Simulation summary

rhombohedral In4AlAs3Sb2 (11-20) (R3m, #160) (film thickness 6.5 Å) was studied in r²SCAN, where its surface energy equals 0.52 J/m².
Within r²SCAN, the (100) surface of Zr2Ni2Au (P4/mbm) (10.4 Å film) is found to have a surface energy of 2.07 J/m².
Within r2SCAN+rVV10, a (110)-oriented surface of monoclinic CoCr2Se4 (cobalt chromium selenide) (C2/m, #12) (film thickness 3.4 Å) (remark: doubtful: it includes the strain energy of another functional's geometry) is found to have a surface energy of 0.76 J/m².
pyrite-type PtO2 (111) (film thickness 8.5 Å) was studied in r²SCAN, where its surface energy equals 1.58 J/m².